Simulation summary

According to DFT-PBE, a (0001) slab of LaCl3 (about 9 Å thick, with I for the outermost Cl) has a mean distance to the nearest neighbour of 2.951 Å, a height between the outermost atoms of 7.763 Å and a distance from a replaced site to the nearest atom of the rest of the film of 3.094 Å.

According to DFT-PBE, the β-FeB (001) surface (4.0 Å film) has a mean distance to the nearest neighbour of 1.871 Å, a distance between the film's outermost nuclei of 2.856 Å and a shortest distance between two atoms of 1.674 Å.